Within DFT (PBEsol), Ca3Nb2O8 (C2/m) is found to have a static dielectric constant of 18.3. Experiment gives Ca3Nb2O8 (phase not stated) a static permittivity of 38 (ceramic, at 5.9 GHz).
Within DFT (PBEsol), CeIrSi3 (I4mm) is found to have a formation energy of -0.87 eV/atom.
Pb3Si2 (R-3m) was studied in HSE06 hybrid DFT, where its density of states within about 0.2 eV of the Fermi level equals 0.115 states/eV per atom.
Within r2SCAN meta-GGA, InAl4As4Sb (R3m) is found to have a formation energy of -0.49 eV/atom.